## lanthanum monofluoride [No. 129]
r²SCAN results
maximum on-site magnetic moment: 0.05 Bohr magnetons
volume magnetization μ<sub>0M</sub>: 0.00 T
modulus of the electron spin polarization P(E<sub>F</sub>): 0.00 %
E(lowest non-FM order) − E(FM): -81 meV per magnetic atom

## Mn<sub>6</sub>Si<sub>2</sub>Ti<sub>3</sub>Zr [No. 156]
r²SCAN results
remark: the magnetic order is undecided
maximum on-site magnetic moment: 2.53 Bohr magnetons
volume magnetization μ<sub>0M</sub>: 0.16 T
modulus of the electron spin polarization P(E<sub>F</sub>): 18 %

## Fe<sub>2</sub>O<sub>5</sub>Sr [No. 13]
r2SCAN+U results
maximum on-site magnetic moment: 3.89 Bohr magnetons
volume magnetization μ<sub>0M</sub>: 0.00 T
E(lowest non-FM order) − E(FM): -234 meV per magnetic atom

## Co<sub>2</sub>N<sub>3</sub>ScSr<sub>2</sub> [No. 36]
r²SCAN results
maximum on-site magnetic moment: 1.41 Bohr magnetons
volume magnetization μ<sub>0M</sub>: 0.00 T
E(lowest non-FM order) − E(FM): -349 meV per magnetic atom